With r2SCAN, we obtain for W$_{17}$O$_{47}$ (100) (P2/m) (O termination above O, W and O) an isotropic surface stress f (tensile positive) of 0.8 N/m.

Calculations on the (10-10) surface of Er2O2Se (P-3m1) (ending in half a plane of Se over ErO) with r2SCAN (remark: 4f levels left out) yield an isotropic surface stress f (tensile positive) of -0.1 N/m.

With r2SCAN, we obtain for AlAg$_2$F$_6$ (011) (P2$_1$/c) (F termination above AgF, F and AgF$_2$) an isotropic surface stress f (tensile positive) of 0.1 N/m.

Calculations on Pt$_2$Y$_5$Sb (101) (I4/mcm) (half a layer of Y termination above Y and Pt) with r2SCAN yield an isotropic surface stress f (tensile positive) of 0.5 N/m.

With r2SCAN, we obtain for Ir$_3$Cr (110) (Pm$\bar{3}$m) (half a layer of Ir termination above CrIr) an isotropic surface stress f (tensile positive) of 1.7 N/m.

Calculations on Pd$_2$Ca$_2$Sb (101) (C2/c) (Pd termination above Ca) with r2SCAN yield an isotropic surface stress f (tensile positive) of 0.8 N/m.

Calculations on C15 Ru$_2$La (111) (half a layer of Ru termination above La) with r2SCAN yield an isotropic surface stress f (tensile positive) of 2.4 N/m.

With r2SCAN, we obtain for vanadium diarsenide (001) (C2/m) (As termination above V) an isotropic surface stress f (tensile positive) of 2.9 N/m.